Crystal & Symmetry & System & experiment & Theory & Remark & Result \\
\hline
LiSr$_{2}$CuO$_{4}$ & P4/mmm & - & - & r2SCAN & - & conduction-band effective mass 1.31 mₑ \\
TiMoPtSi$_{3}$ & Amm2 & uniaxial strain ∥ [001]: -1.2% & - & PBEsol & - & volume 14.2 Å3/atom \\
Rb$_{2}$CuVCl$_{6}$ & P$\bar{3}$m1 & - & - & MACE-MPA-0 (machine-learned potential) & without LO-TO splitting & maximum zone-center phonon frequency (no LO-TO splitting) 271 cm^-1 \\
W$_{2}$Mn$_{4}$GeSi & P4/mmm & - & - & HSE12 & - & density of electronic states g(E) within roughly 0.2 eV on either side of the Fermi level 0.099 states/eV per atom; G$_{VRH}$ 145.2 GPa; E$_{VRH}$ 373.1 GPa; second-order elastic constant C$_{11}$ 505.1 GPa; second-order elastic constant C$_{12}$ 207.6 GPa; second-order elastic constant C$_{13}$ 156.5 GPa \\
Pd3Si4 & R-3m & +2.4% biaxial strain in the (0001) plane, other dimensions held & - & HLE17 & - & density of electronic states g(E) within roughly 0.2 eV on either side of the Fermi level 0.389 states/eV per atom \\
AlGa$_{3}$AsSb$_{3}$ & P3m1 & under biaxial strain of -1% in the (0001) plane & - & PBEsol & - & volume 26.8 Å3/atom \\
KIrSe$_{2}$ & P$\bar{3}$m1 & - & - & PBEsol & doubtful & total (electronic + ionic) dielectric constant 12.0 \\
V$_{3}$CrC$_{4}$ & P4/mmm & - & - & HSE06 & - & calculated band-gap energy 0.00 eV \\
Hf2ZrSnS8 & P2/m & - & - & evGW0@r²SCAN & - & calculated direct band gap 1.779 eV \\
SrCuTiH$_{6}$ & F$\bar{4}$3m & - & - & PBEsol & - & a 7.405 Å; mass per unit volume 3.354 g/cm3; mean nearest-neighbour (NN) spacing 1.900 Å \\
TaNiAgAl & F$\bar{4}$3m & - & - & SevenNet-0 (machine-learned potential) & without LO-TO splitting & maximum zone-center phonon frequency (no LO-TO splitting) 281 cm^-1 \\
InGaNAs & Pm & - & - & r2SCAN & - & calculated band-gap energy 0.00 eV \\
TiCu$_{2}$Al & Pm$\bar{3}$m & - & - & EAM (force field) & - & largest normal-mode wavenumber at the simulation cell's Brillouin-zone center 291.0 cm^-1; total-energy difference E − E(ordered Fm$\bar{3}$m) -15.83 meV per atom \\
VCu$_{3}$ & P6$_{3}$/mmc & - & - & BLYP & - & density of electronic states g(E) within roughly 0.2 eV on either side of the Fermi level 0.926 states/eV per atom; largest atomic spin magnetic moment 1.937 Bohr magnetons \\
Ge3SSe3Te2 & P3m1 & -2.4% biaxial strain in the (0001) plane & - & HSE06+D3(BJ) & - & density of electronic states g(E) within roughly 0.2 eV on either side of the Fermi level 0.389 states/eV per atom \\
AgAuN$_{2}$O$_{6}$ & P2 & - & - & PBEsol & - & conduction-band effective mass 1.65 mₑ \\
FrKLaAgCl$_{6}$ & F$\bar{4}$3m & - & - & r2SCAN & - & conduction-band effective mass 0.74 mₑ \\
Ti$_{2}$ZrC & P6$_{3}$/mmc & - & - & OFR2 & - & density of electronic states g(E) within roughly 0.2 eV on either side of the Fermi level 0.675 states/eV per atom \\
CrRhTe & Cmcm & external pressure of 4 GPa & - & rVV10 & - & volume 19.3 Å3/atom \\
Sc$_{2}$HfNiCu$_{2}$Al$_{3}$ & Amm2 & - & - & r2SCAN & - & largest Ni–ligand distance in the first coordination shell 2.785 Å \\
UGeSe & I4/mmm & +1% uniaxial strain along [001] & unstrained UGeSe (UGeTe type, I4/mmm): ordered moment 0.3 μB (for U) & PBEsol & - & density of electronic states g(E) within roughly 0.2 eV on either side of the Fermi level 1.739 states/eV per atom; spin polarisation near the Fermi level 74.15 %; largest atomic spin magnetic moment 1.669 Bohr magnetons; strain-induced change in total energy 0.616 meV per atom; uniaxial normal stress (compression negative) 1.045 GPa \\
cubic zirconium dioxide & - & - & Young's modulus 210 GPa (cubic), Poisson's ratio 0.31 (cubic, 298 K); ZrO2 (monoclinic, P21/c): shear modulus 97 GPa (polycrystal, extrapolated to zero porosity); ZrO2 (phase not stated): longitudinal speed of sound 7020 m/s (ceramic, sample density 5.70 g/cm3), transverse speed of sound 3660 m/s, or 3.66 km/s (ceramic, sample density 5.70 g/cm3) & r2SCAN & - & G$_{VRH}$ 116.2 GPa; E$_{VRH}$ 302.9 GPa; Poisson's ratio ν$_{H}$ in the Hill approximation 0.304; polycrystalline longitudinal elastic wave velocity v$_{l}$ 8.156 km/s; aggregate shear-wave velocity V$_{S}$ 4.329 km/s; Debye temperature Θ$_{D}$ from the average sound velocity 647.5 K \\
CIN & P4/nmm & on the lattice of CBrN & - & OFR2 & - & conduction-band effective mass 1.19 mₑ \\
Au3PTe2S2 & Pc & on the lattice of Ag3PTe2S2 & - & HSE06 & - & calculated direct band gap 1.099 eV \\